compound	case	theory	remark	result
(111) SrTiO<sub>3</sub>/CaTiO<sub>3</sub> perovskite SL	1 and 1 cation planes in turn, stress-free, space group Pmn21	r²SCAN+rVV10	not checked against measurements	O contribution to the valence band maximum 0.96; proportion of the conduction band edge derived from titanium states 0.95
Ruddlesden-Popper Sr<sub>2</sub>TiO<sub>4</sub> with Sr-site Ca substitution (x = 4/4 per formula unit)	most stable of the configurations tested, unstressed P-421m structure	r²SCAN+rVV10	not checked against measurements	O contribution to the valence band maximum 0.96; proportion of the conduction band edge derived from titanium states 0.94
(Al, F) co-doped rutile TiO<sub>2</sub> with 1 Al replacing Ti and 1 F replacing O in 8 formula units	most energetically favorable configuration examined, (110) film with -2% biaxial misfit strain, symmetry Cm	r²SCAN+rVV10	not checked against measurements	O contribution to the valence band maximum 0.96; proportion of the conduction band edge derived from titanium states 0.92; proportion of the conduction band edge derived from oxygen states 0.08
anatase TiO2	(001) film strained 50% of the way to the lattice of LaNiO3, space group I41/amd	r²SCAN+rVV10	not checked against measurements	O contribution to the valence band maximum 0.97; proportion of the conduction band edge derived from titanium states 0.98